Computed values

Compound	Symmetry	Functional	Result
AuF₈H₂Rb	C2/m, no. 12	r2SCAN+rVV10	EFG V_zz (Au) 2.73 ×10²¹ V/m²; asymmetry parameter of the electric field gradient at Au 0.59
Li₅NbO₅	C2/c, no. 15	DFT (r2SCAN)	polaron effective mass m*_p (electron) 2.1 m0